Computed values

When Mn₂Fe₃Pt₄Ni₃ in Amm2, no. 38 (under uniaxial strain of -3% in the [001] direction) is calculated with DFT (PBE), the longest Pt–neighbour distance in the first coordination sphere is 2.752 angstrom and the average Poisson strain is 0.956 %. We ran PET-OMat-S (machine-learned potential) on AgAlTe₂ in P-3m1, no. 164 and found that its ΔEf is -0.20 eV per atom. When In2GaP2As in Cm is calculated with PET-OMat-S (machine-learned potential), the V/N is 25.6 Å³ per atom. We ran DFT (PBE) on SnGeSi2O8 in P3m1 and found that its V/N is 20.9 Å³ per atom. When RhSn in P6₃/mmc, no. 194 is calculated with r2SCAN meta-GGA, the lowest optical phonon frequency at Γ (imaginary shown as negative) is 142.3 cm^-1. When LuSF in R-3m, no. 166 is calculated with HSE06@PBE, the calculated bandgap is 3.41 eV. We ran MACE-MPA-0 (machine-learned potential) on NbTa₂C₂Si in P-3m1, no. 164 (remark: without LO-TO splitting) and found that its highest Γ-point phonon frequency is 501 cm^-1. We ran PBE0@PBE on LiBeAs in P4/nmm, no. 129 (uniaxial ε_[100] = +2%, ε⊥ = 0) and found that its calculated min. direct gap is 2.455 eV.